GGA-PBE gives monoclinic ordered Si₀.₅Ge₀.₅O₂ [P2₁] (under biaxial strain of -1.5% in the (001) plane) (remark: doubtful) a hole mass (harmonic mean over directions) of 3.689 m_e.